With DFT (r2SCAN), we obtain for bromine trapped by the silicon vacancy in cubic RuSi [Pm-3m] (remark: not checked against measurements; the small cell strains the interstitial, raising its energy) a log₁₀ cv for 50% Br trapping at 100 °C (cv in vacancies per host atom) of -78.2, a log₁₀ cv for 50% Br trapping at 400 °C (cv in vacancies per host atom) of -43.2 and a log₁₀ cv for 50% Br trapping at 800 °C (cv in vacancies per host atom) of -26.8.